Simulation summary

compound  space group  functional  computed minimum direct energy gap [eV]
Cd2Zn3S4Te  R3m  HSE06  0.471